Computed values

When SrAlGe [P6₃/mmc, No. 194] is calculated with r2SCAN, the imaginary part of the dielectric constant due to interband transitions at 0.5 eV is 13, the imaginary part of the dielectric constant due to interband transitions at 0.75 eV is 23, the imaginary part of the dielectric constant due to interband transitions at 1 eV is 9.8, the imaginary part of the dielectric constant due to interband transitions at 1.25 eV is 6.8, the imaginary part of the dielectric constant due to interband transitions at 1.5 eV is 5.6 and the imaginary part of the dielectric constant due to interband transitions at 2 eV is 10.